Calculated properties

Rh (Fm-3m), free-standing 0.66 nm thick (111) film, 3 atomic layers, with 8 O atoms/nm² adsorbed in an ordered layer on the top face by RPBE on rescaled r²SCAN geometries (remark: functionals differ widely on its moments) => density of states at the Fermi energy per conductor atom 1.75 states/(eV atom)
WSi2 (I4/mmm), free-standing 0.23 nm thick (110) film, 1 atomic layer by RPBE on rescaled r²SCAN geometries => density of states at the Fermi level 0.699 states/(eV atom)
MoSi2 (I4/mmm), randomly placed interstitial H atoms, 3.2 per 100 lattice sites by LDA on PBEsol geometries => density of states at the Fermi level 0.13 states/(eV atom)
Ir (Fm-3m), free-standing 0.68 nm thick (110) film, 5 atomic layers, with 9.5 N atoms/nm² adsorbed in an ordered layer on the top face by r2SCAN (remark: the adsorbed layer is unstable against desorbing as molecules) => density of states at the Fermi energy per conductor atom 1.35 states/(eV atom)
Ag (Fm-3m), free-standing 0.24 nm thick (111) film, 1 atomic layer by PBEsol + non-self-consistent spin-orbit coupling on rescaled r²SCAN geometries => density of states at the Fermi level 0.252 states/(eV atom)
Cu (Fm-3m), free-standing 0.85 nm diameter [111] nanowire, 31 atoms per repeat by PBEsol on rescaled r²SCAN geometries => density of states at the Fermi level 0.468 states/(eV atom)
Al2Cu (I4/mcm), free-standing 0.62 nm diameter [110] nanowire, 18 atoms per repeat, as Al12Cu6 by r2SCAN (remark: magnetic here, unlike the bulk, perhaps spuriously; another spin state competes) => density of states at the Fermi level 0.375 states/(eV atom)
Ru2Si (Pnma), free-standing 0.44 nm thick (100) film, 10 atomic layers, both faces Ru-terminated and cut 0.18 Å above the next Si layer by PBEsol on rescaled r²SCAN geometries (remark: functionals differ widely on its moments) => density of states at the Fermi level 1.27 states/(eV atom)
Mo3Si (Pm-3n), randomly placed Si vacancies, 12.0 per 100 lattice sites, or 48% of the Si sites by r²SCAN on PBEsol geometries => density of states at the Fermi level 0.65 states/(eV atom)
ScAl3 (Pm-3m), free-standing 2.36 nm thick (111) film, 10 atomic layers by PBEsol on rescaled r²SCAN geometries => density of states at the Fermi level 0.386 states/(eV atom)
RuAl (Pm-3m), randomly placed Mo atoms on Al sites, 2.8 per 100 lattice sites, or 6% of the Al sites by PBEsol => density of states at the Fermi level 0.75 states/(eV atom)
AlTi (P4/mmm), free-standing 0.23 nm thick (111) film, indices of the four-atom cell, 1 atomic layer by r2SCAN (remark: magnetic here, unlike the bulk, perhaps spuriously) => density of states at the Fermi level 0.794 states/(eV atom)